formula  symmetry  theory  result  measured
Sr2Au3Sn4Bi  #115  r²SCAN  density 8.86 g/cm³  -
Tl2SeBr2Cl4  #139  r2SCAN+rVV10  distance to the next valence band 0.09 eV  -
Ba2ZnNpS5  #36  r2SCAN+rVV10  energy above hull 3 meV/atom; cohesive energy 4.90 eV/atom; density 5.25 g/cm³; formation energy with spin-orbit coupling -1.961 eV/atom  -
Pd3Cu2Zn4  C2/m  r²SCAN  reflectance (450 nm) 51 %; reflectance (550 nm) 64 %; reflectance (633 nm) 74 %; reflectance (650 nm) 76 %  -
LiTl2VCl5  #36  r2SCAN+U+rVV10  mean Bader charge (Li) 0.90 e; mean Bader charge (Tl) 0.75 e; mean Bader charge (V) 1.44 e; mean Bader charge (Cl) -0.77 e  -
Ca2IrZnN  P4/mmm  r²SCAN  nearest neighbours (Ir–N) 1.89 Å; nearest neighbours (Ca–N) 2.50 Å; nearest neighbours (Ca–Zn) 3.13 Å  -
PaP2S6  #84  r2SCAN+rVV10  mean Bader basin volume (Pa) 19.6 Å³; mean Bader basin volume (P) 10.7 Å³; mean Bader basin volume (S) 30.4 Å³  -
KZn4SbO7  #186  HSE06  theoretical band gap 2.88 eV  -
Ba4IrGa  #15  r²SCAN  nearest neighbours (Ba–Ir) 3.10 Å; nearest neighbours (Ba–Ga) 3.50 Å  -
Ag2Si2O5  Pbcn  r²SCAN  hole mass (along b) 2.5 m_e; hole mass (along a) 4.2 m_e; hole mass (along c) 6.5 m_e  -
C10H6Br2Cl2CuI2N2  #15  r2SCAN+rVV10  quadrupole coupling size (N) 2.42 MHz; highest NQR line (N) 1.99 MHz; field gradient Vzz (I) 116 ×10²¹ V/m²; field gradient's asymmetry (I) 0.08; quadrupole coupling size (I) 1935 MHz; highest NQR line (I) 580 MHz  -
Ti6PtTe2  #189  r²SCAN  states at the Fermi level 0.61 per eV per atom  -
Cs3Rb3MgF8  R-3m  r²SCAN  mean electron mass 0.68 m_e  -
Mg3HfZr2N6  #12  r²SCAN  mean Bader charge (Mg) 1.72 e; mean Bader charge (Hf) 2.37 e; mean Bader charge (Zr) 2.32 e; mean Bader charge (N) -2.03 e  -
YSnSe  #129  r2SCAN+rVV10  shear modulus 40.8 GPa; Young's modulus 103 GPa; Poisson ratio 0.27; density 6.33 g/cm³; hydrostatic bulk modulus 72.9 GPa; universal anisotropy index 0.90  -
Sr3InGaSn2  #44  r²SCAN  states at the Fermi level per eV per atom of its element (Sr 4d) 0.33; states at the Fermi level per eV per atom of its element (In 5s) 0.045; states at the Fermi level per eV per atom of its element (In 5p) 0.21; states at the Fermi level per eV per atom of its element (Ga 4s) 0.045; states at the Fermi level per eV per atom of its element (Ga 4p) 0.23; states at the Fermi level per eV per atom of its element (Sn 5s) 0.003  -
YPt2Al9  #141  r²SCAN  interband ε2 (3 eV) 18; interband ε2 (5 eV) 7.1  -
TiMo15  #65  r²SCAN  nearest neighbours (Mo–Mo) 2.71 Å; nearest neighbours (Ti–Mo) 2.73 Å  -
La2Rh2Bi  #127  r²SCAN  nearest neighbours (Rh–Rh) 2.89 Å; nearest neighbours (La–Rh) 2.91 Å; nearest neighbours (Rh–Bi) 3.05 Å  -
VCo2B4  #71  r²SCAN  energy of formation -0.51 eV/atom  -
Cs2VSe3  #63  r2SCAN+rVV10  mean electron mass 2.30 m_e  -
CaAu4Ga2Sn  #166  r²SCAN  nearest neighbours (Au–Ga) 2.54 Å; nearest neighbours (Au–Sn) 2.90 Å; nearest neighbours (Ca–Au) 3.15 Å  -
CuAu9In2  #123  r²SCAN  shear modulus 13.3 GPa; Young's modulus 38.6 GPa; Poisson ratio 0.45; density 16.2 g/cm³; hydrostatic bulk modulus 135 GPa; universal anisotropy index 0.57  -
VRuIrPt  #47  r²SCAN  elastic constant (C11) 499 GPa; elastic constant (C12) 237 GPa; elastic constant (C13) 218 GPa; elastic constant (C22) 521 GPa; elastic constant (C23) 189 GPa; elastic constant (C33) 522 GPa  -
Cr5Rh6Sn  #71  r²SCAN  electrons per atom (filled shells, Cr 3d) 4.9; band centre from the Fermi level (filled shells, Cr 3d) -1.92 eV; electrons per atom (filled shells, Rh 4d) 8.3; band centre from the Fermi level (filled shells, Rh 4d) -2.72 eV; electrons per atom (filled shells, Sn 5s) 1.3; band centre from the Fermi level (filled shells, Sn 5s) -8.27 eV  -
CaZnGa  P-6m2  r²SCAN  plasma frequency 5.48 eV; rms Fermi velocity 7.95 ×10⁵ m/s; resistivity times mean free path 14.1 ×10⁻¹⁶ Ω m²; lowest plasma frequency 4.28 eV; highest plasma frequency 7.32 eV; resistivity times mean free path along best axis 8.33 ×10⁻¹⁶ Ω m²  -
Hf6InAl  P4/mmm  r²SCAN  states at the Fermi level per eV per atom of its element (Hf 5d) 0.79; states at the Fermi level per eV per atom of its element (In 5s) 0.020; states at the Fermi level per eV per atom of its element (In 5p) 0.26; states at the Fermi level per eV per atom of its element (Al 3p) 0.23  -
BaUTe4  C2/m  r2SCAN+rVV10  plasma frequency 2.49 eV; rms Fermi velocity 4.29 ×10⁵ m/s; resistivity times mean free path 66.0 ×10⁻¹⁶ Ω m²; lowest plasma frequency 0.26 eV; highest plasma frequency 4.29 eV; resistivity times mean free path along best axis 24.0 ×10⁻¹⁶ Ω m²  -
cadmium thiogermanate (Cd4GeS6)  #9  r²SCAN  shear modulus 18.9 GPa; Young's modulus 49.0 GPa; Poisson ratio 0.30; density 4.53 g/cm³; hydrostatic bulk modulus 40.2 GPa; universal anisotropy index 0.06  density = 4.7 g/cm³ (monoclinic)
KLaGeS4  P21  r2SCAN+rVV10  quadrupole coupling size (La) 37.2 MHz; highest NQR line (La) 7.59 MHz; field gradient Vzz (Ge) -3.01 ×10²¹ V/m²; field gradient's asymmetry (Ge) 0.51; quadrupole coupling size (Ge) 14.3 MHz; highest NQR line (Ge) 2.33 MHz  -
V6AlGe  Pm-3  r²SCAN  magnetisation 0.26 T; spin polarisation at Fermi level -25 %  -
CaCoZn11  #12  r²SCAN  field gradient Vzz (Ca) -1.46 ×10²¹ V/m²; field gradient's asymmetry (Ca) 0.49; quadrupole coupling size (Ca) 1.44 MHz; highest NQR line (Ca) 0.301 MHz; field gradient Vzz (Co) -0.72 ×10²¹ V/m²; field gradient's asymmetry (Co) 0.80  -